First-principles data

| crystal | symmetry | theory | result |
|---|---|---|---|
| Cs3Ca2I7 | I4/mmm | r2SCAN+rVV10 shifted to the HSE06 gap | n∞ 1.81; clamped-ion dielectric permittivity ε(∞) 3.26; 589 nm refractive index 1.85; double refraction at long wavelengths 0.005; birefringence at 589 nm 0.006; Abbe number 25 |
| tetragonal IrRuCo2 | No. 119 | r²SCAN | cobalt 3d density of states at the Fermi energy per eV per cobalt atom 1.13; ruthenium 4d density of states at the Fermi energy per eV per ruthenium atom 1.21; iridium 5d density of states at the Fermi energy per eV per iridium atom 0.85 |
| monoclinic GaPtRh3 | No. 15 | r²SCAN | optical absorption per unit volume of a small spherical particle in water between 400 and 700 nm 11 μm²/μm³; optical absorption per unit volume of a small spherical particle in water between 700 and 1350 nm 2.4 μm²/μm³ |
| orthorhombic ordered HfGa0.5Al0.5 | No. 38 | r²SCAN | volume per atom 18.5 Å^3/atom |